DFT results

compound & symmetry & case & method & result & expt. \\
\hline
VPtSi & F-43m & on the lattice of VRuSi & SCAN & density of states within about 0.2 eV of the Fermi level 0.505 states/eV per atom; mean Fermi velocity 2.397 10⁵ m/s; spin polarisation near the Fermi level 100 %; largest spin moment on one atom 1.009 μB & - \\
TaNbCN & P3m1 & +0.5% uniaxial strain along [1-100] & PBE & density of states within about 0.2 eV of the Fermi level 0.524 states/eV per atom; mean Fermi velocity 3.646 10⁵ m/s; energy relative to the unstrained cell 0.370 meV/atom; uniaxial stress, positive in tension 2.260 GPa & - \\
tetragonal ordered Ti0.5Zr0.5N & #123 & at p = 2 GPa & r2SCAN & density of states within about 0.2 eV of the Fermi level 0.409 states/eV per atom; mean Fermi velocity 7.457 10⁵ m/s & - \\
CsCl-type CoFe & - & -3% strain applied along the [110] axis & PBE & density of states within about 0.2 eV of the Fermi level 0.726 states/eV per atom; mean Fermi velocity 3.428 10⁵ m/s; spin polarisation near the Fermi level -62.65 %; largest spin moment on one atom 2.746 μB; energy relative to the unstrained cell 7.724 meV/atom; uniaxial stress, positive in tension -6.802 GPa & unstrained CoFe (Pm-3m): ordered moment 2.9 μB (for Fe) \\